Calculated properties

amorphous In-Zn oxide (In:Zn = 1:3), 54 Zn atoms, defect-free, quenched sample 6
functional: r²SCAN
remark: such values missed their lab check; a learned potential made the glass
mean absolute ⁶⁷Zn quadrupolar coupling constant C_Q over all sites: 21.4 MHz
⁶⁷Zn QCC C_Q (mean magnitude over the 49 atoms with oxygen coordination number 4): 20.0 MHz
⁶⁷Zn QCC C_Q (mean magnitude over the 3 atoms with oxygen coordination number 5): 21.7 MHz

amorphous InGaZnO_x (In/Ga/Zn molar ratio 4/1/1), 12 Zn atoms, melt-quench model no. 5, without defects
functional: HSE06 on r2SCAN geometries
remark: such values missed their lab check; a learned potential made the glass
mean absolute ⁶⁷Zn quadrupolar coupling constant C_Q over all sites: 17.7 MHz
⁶⁷Zn QCC C_Q (mean magnitude over the 6 atoms with oxygen coordination number 4): 19.7 MHz
⁶⁷Zn QCC C_Q (mean magnitude over the 6 atoms with oxygen coordination number 5): 15.7 MHz